clean wurtzite ZnO(10-10), ordered monolayer of the carboxylic acid C3H6O2 (R-COOH → RCOO* + H*, R = ethyl, H* on a surface anion), molecules packed at 4.47 per nm², 3 to a cell by r2SCAN+rVV10 on rev-vdW-DF2 geometries (remark: not checked against measurements) => ΔE_rxn per molecule (vs uncoated surface + gas, negative if favourable) -2.26 eV
unmodified palladium (111), ordered monolayer of the amine C4H11N (R-NH2 → RNH2*, R = butyl), molecules packed at 4.36 per nm², 2 to a cell by BEEF-vdW on rev-vdW-DF2 geometries (remark: not checked against measurements; r2SCAN+rVV10's magnetism here may be an artefact) => ΔE_rxn per molecule (vs uncoated surface + gas, negative if favourable) -0.64 eV, φ (uncoated substrate) 5.47 eV
clean monoclinic HfO2(001), ordered monolayer of the phosphonic acid C7H9O3P (R-PO(OH)2 → RPO3H* + H*, R = benzyl, H* on a surface anion), molecules packed at 3.79 per nm², 2 to a cell by r2SCAN+rVV10 on rev-vdW-DF2 geometries (remark: not checked against measurements; the surface may rebuild to a lower form; includes a rearrangement of the surface) => ΔE_rxn per molecule (vs uncoated surface + gas, negative if favourable) -4.12 eV
unmodified platinum (111), ordered monolayer of the amine C6H7N (R-NH2 → RNH2*, R = phenyl), molecules packed at 5 per nm², 2 to a cell by rev-vdW-DF2 (remark: not checked against measurements; not every molecule is bonded to the surface) => ΔE_rxn per molecule (vs uncoated surface + gas, negative if favourable) -1.05 eV, ΔE_rxn per unit area (vs uncoated surface + gas, negative if exothermic) -5.2 eV/nm²